Simulation summary

* indium gallium zinc oxide [R3m, #160], iridium substitutional on zinc (IrZn): DFT-HSE06 (remark: further charges may be stable) E_ZPL (hole capture, initial charge +1) 1.83 eV, relaxation energy for hole capture in charge state +1 1.06 eV, mean energy of the phonons coupled to hole capture by a centre of charge +1 62 meV, lower limit of the Huang-Rhys parameter for hole capture at q = +1 17.1, classical NMP hole-capture barrier (initial charge state +1) 0.14 eV, luminescence peak if a centre of charge +1 captures a hole radiatively 0.78 eV
* BaInGa [C2/m], (20-1) surface, ending in Ba over Ga: DFT-r2SCAN E_surf 0.5 J/m2
* BaSrSeS (21-34) [R3m, #160], BaSrSeS-terminated, with BaSrSeS beneath, from the bulk band edges: r2SCAN+rVV10 ionization potential 4.7 eV
* Ta2CSb2 [R-3m, #166]: r2SCAN+rVV10 E_exfol 23.6 meV Å⁻², energy of exfoliation 43 meV atom⁻¹, exfoliation energy relative to a lower-energy bulk stacking 28.5 meV Å⁻², single-layer electronic density of states at the Fermi energy 0.41 per eV per atom, monolayer WF 4.56 eV
* Bi12TiO20 (100) [I23, #197], terminated by 2 O, with Bi2O2 beneath, from the bulk band edges: DFT-HSE06 electron affinity 2.8 eV
* monoclinic gallia, complex of a zinc substitutional on gallium and the oxygen vacancy (ZnGa–VO): DFT-HSE06 pair binding energy for (Zn_Ga-V_O)^+ formed from Zn_Ga^- + V_O^2+ (energy cost of separating the pair) 1.31 eV, pair binding energy for (Zn_Ga-V_O)^- formed from Zn_Ga^- + V_O^0 (energy cost of separating the pair) 0.51 eV
* Cd4TeSe3 (210) [P-43m, #215], terminated by a half layer of Se, with Cd beneath, from the bulk band edges: r2SCAN+rVV10 electron affinity 5.3 eV
* BeCN2 [I-42d, #122], iron substitutional on beryllium (FeBe): r2SCAN with HSE06 band edges PL band width W(300 K) for hole capture by the -1 state 0.80 eV
* Ba7Al4Sb9 [Pmmn], (110) surface, ending in half a plane of Sb over Ba: r2SCAN+rVV10 scalar surface stress ½ Tr f (positive if tensile) 0.6 N/m
* Pt5SnP (001) [P4/mmm, #123], terminated by a half layer of P, with 2 Pt beneath: DFT-r2SCAN E_surf 1.0 J/m2
* W(S0.872O0.128)2 [R3m, #160], substitutionally disordered alloy: r2SCAN+rVV10 mixing enthalpy ΔH_mix 27.0 meV atom⁻¹, enthalpic interaction parameter 0.362 eV per shared site, theoretical density 7.67 g/cm^3, excess volume relative to Vegard's law 2.7 %
* Ni3Sn4 [C2/m, #12], isolated Ag impurity: DFT-r2SCAN (remark: it replaces Ni) dissolution enthalpy under solute-saturated conditions 0.55 eV, volume change ΔV 12.0 Å³ per solute atom
* monoclinic zirconium oxide [P2_1/c, #14], complex of a gallium substitutional on zirconium and a tantalum substitutional on zirconium (GaZr–TaZr): DFT-HSE06 pair binding energy for Fermi level in the middle of the gap (energy cost of separating the pair) 0.36 eV, pair binding energy for neutral pair from neutral constituents (energy cost of separating the pair) 4.15 eV
* MgZnS2 (10-10) [P3m1, #156], MgS-terminated, with ZnS beneath and, on the other side, ZnS-terminated, with MgS beneath: DFT-r2SCAN average surface energy 0.54 J/m2, energy of filled surface states above the top of the valence band 0.25 eV, directionally averaged mean tensile surface stress f 0.1 N/m
* rhenium(VI) oxytetrafluoride (100) [C2/c, #15], terminated by 2 F, with OF beneath: r2SCAN+rVV10 local magnetic moment of the topmost Re atoms 0.34 Bohr magnetons
* alpha-Al2O3 [R-3c], F on O's site next to La on Al's site: DFT-r2SCAN ΔE relative to the closest pair (lowest found, q = +1, d = 3.22 Å) 0.45 eV, ΔE relative to the closest pair (lowest found, q = +1, d = 3.43 Å) 0.54 eV, ΔE relative to the closest pair (lowest found, q = +1, d = 3.56 Å) 0.40 eV, ΔE relative to the closest pair (lowest found, q = +1, d = 3.86 Å) 0.23 eV, ΔE relative to the closest pair (lowest found, q = +1, d = 4.16 Å) 0.01 eV, ΔE relative to the closest pair (lowest found, q = +1, d = 4.33 Å) 0.34 eV